[PET-OMat-S (machine-learned potential)] CoPdSi2 in P21 (remark: without LO-TO splitting): ω_max(Γ) = 353 1/cm
[PET-OMat-S (machine-learned potential)] trigonal Mg2ZnO3 in P-3m1 (remark: without LO-TO splitting): ω_max(Γ) = 596 1/cm
[DFT (PBE)] trigonal ordered Ga0.5Al0.5P in P3m1, P3m1 order with 12% unlike pairs: ρ_calc = 3.158 g cm⁻³, mean nearest-neighbor separation = 2.381 angstrom, unit-cell parameter a = 3.883 angstrom, unit-cell parameter c = 25.55 angstrom
[PET-MAD-S 1.6 (machine-learned potential)] trigonal CdAl2HfO6 in P-3m1: V/N = 11.2 Å³/atom
[DFT-LDA] cubic Ru2FeSn in Fm-3m: E_form = 0.07 eV per atom
[EAM (force field)] Ti in Fm-3m: compression modulus = 105 GPa [experimental value: Ti (P63/mmc): bulk modulus 107.7 GPa (293 K)]
[DFT-LDA] trigonal WNbS2Se2 in P3m1: density of states at the Fermi energy = 0.492 states/eV per atom
[optB88-vdW] Sn3N4 in P31c: me* = 0.12 m0